Computed values

G0W0@ωB97X-D3(BJ)//ωB97X-D3(BJ) run on gaseous WF6(NHMe2), name: (dimethylamine)hexafluorotungsten (remark: not checked against measurements) finished: ionization energy of occupied level 13, counted from the highest, degenerate levels grouped = 16.5 eV, ionization energy of occupied level 14, counted from the highest, degenerate levels grouped = 16.6 eV, ionization energy of occupied level 15, counted from the highest, degenerate levels grouped = 17.1 eV, ionization energy of occupied level 16, counted from the highest, degenerate levels grouped = 17.5 eV, ionization energy of occupied level 17, counted from the highest, degenerate levels grouped = 17.8 eV, ionization energy of occupied level 18, counted from the highest, degenerate levels grouped = 18.1 eV